{"formula": "Lu-Ir-Ag-Bi compound Lu2IrAgBi2", "sg": "No. 160", "xc": "GGA-PBEsol", "density of states within about 0.4 eV of the Fermi level [states/eV per atom]": 0.143}
{"formula": "strontium cadmium tin hydride (SrCdSnH2)", "sg": "No. 156", "xc": "LDA", "remark": "doubtful: it includes the strain energy of another functional's geometry", "energy of formation [eV/atom]": -0.41}
{"formula": "OsSi (osmium monosilicide)", "sg": "No. 146", "case": "biaxially strained by +1% in the (111) plane", "xc": "GGA-PBE", "calculated widest gap near the Fermi level [eV]": 0.506, "calculated gap between filled and empty levels [eV]": 0.506, "expt.": "unstrained OsSi (cubic, P213): band gap 0.34 eV"}
{"formula": "pyrite-type platinum diantimonide (001)", "sg": "No. 205", "case": "6.5 Å thick film", "xc": "GGA-PBE", "mean distance to the nearest neighbour [Å]": 2.628, "distance between the film's outermost nuclei [Å]": 4.610, "shortest distance between two atoms [Å]": 2.626}
{"formula": "AlN", "case": "neutral Al vacancy in a sheet, 32-atom cell", "xc": "GGA-PBEsol", "work function [eV]": 5.06}
{"formula": "Ta2TiC3", "sg": "Immm", "xc": "optB88-vdW", "density of states within about 0.4 eV of the Fermi level [states/eV per atom]": 0.310}
{"formula": "YIr2Si2", "sg": "I4/mmm", "case": "(100) surface, 12.0 Å film", "xc": "GGA-PBE", "density of states within about 0.2 eV of the Fermi level [states/eV per atom]": 0.497}
{"formula": "delta-AuSn", "sg": "P63/mmc", "case": "Pd substituting for Au, 25% Pd", "xc": "rSCAN", "density of states within about 0.4 eV of the Fermi level [states/eV per atom]": 0.339}
{"formula": "orthorhombic barium dichloride (010)", "sg": "No. 62", "case": "4.7 Å thick film", "xc": "HSE06@PBE", "ionization energy [eV]": 8.80}
{"formula": "Ga8P7N", "sg": "No. 225", "xc": "MACE-MPA-0 (machine-learned potential)", "energy of formation [eV/atom]": 0.02}
{"formula": "ScIn3Al2N6", "sg": "P3m1", "case": "S substituting for N (next to 3 Al and 1 In), 1 in 24", "xc": "HSE", "calculated widest gap near the Fermi level [eV]": 1.635, "calculated gap between filled and empty levels [eV]": 0.000}
{"formula": "wurtzite aluminium phosphide (10-10)", "case": "16.7 Å thick film", "xc": "LDA", "ionization energy [eV]": 5.78}
{"formula": "PtAu", "sg": "R-3m", "xc": "GGA-PBEsol", "volume [Å³/atom]": 15.9}
{"formula": "B1 strontium monoselenide (110)", "case": "19.7 Å thick film", "xc": "HSE06@PBE", "ionization energy [eV]": 4.74}
{"formula": "strontium copper arsenide (SrCu2As2)", "sg": "No. 164", "case": "S_As, with 16.7% sulfur", "xc": "GGA-PBEsol", "density of states within about 0.4 eV of the Fermi level [states/eV per atom]": 0.607}
{"formula": "W3MoSSe7", "sg": "No. 156", "case": "Vac_Se[0] (site 2 of 7), 36-atom supercell", "xc": "r2SCAN+D3(BJ)", "mean outward shift of the defect site's first shell of neighbours [Å]": -0.088, "largest shift of a host atom [Å]": 0.097}
{"formula": "tantalum tungsten sulfide (TaWS4)", "sg": "No. 8", "case": "two-dimensional crystal, 1-layer-thick film", "xc": "LDA", "density of states within about 0.2 eV of the Fermi level [states/eV per atom]": 0.411}
{"formula": "zincblende gallium(III) nitride (110)", "case": "8.0 Å thick film", "xc": "r²SCAN", "ionization energy [eV]": 5.96, "expt.": "GaN (P63mc): ionisation energy 7.5 eV (p-type; sum of electron affinity and band gap)"}
{"formula": "GaAl4As3Sb2 (11-20)", "sg": "No. 160", "case": "8.3 Å thick film", "xc": "GGA-PBEsol", "electron affinity [eV]": 4.27}
{"formula": "ordered Ge0.25Si0.75O2", "sg": "No. 5", "case": "Sb_Si (site 1 of 2), substitution level 1/12", "xc": "GGA-PBEsol", "net spin moment of the cell [μB]": 1, "largest spin moment on one atom [μB]": 0.194}
{"formula": "chromium niobium sulfide (CrNbS4)", "sg": "No. 187", "xc": "r²SCAN", "remark": "doubtful: a missing or small moment may come from starting with too little spin, or none", "density of states within about 0.4 eV of the Fermi level [states/eV per atom]": 0.465}
{"formula": "gallium aluminum sulfide (GaAlS3)", "sg": "No. 12", "xc": "PBE+D3", "calculated band gap [eV]": 1.59}
{"formula": "indium gallium arsenide (InGa2As3)", "sg": "No. 8", "xc": "PW91", "calculated widest gap near the Fermi level [eV]": 0.244, "calculated gap between filled and empty levels [eV]": 0.244}
{"formula": "GeSnSi2O8", "sg": "No. 47", "xc": "LDA", "energy of formation [eV/atom]": -2.35}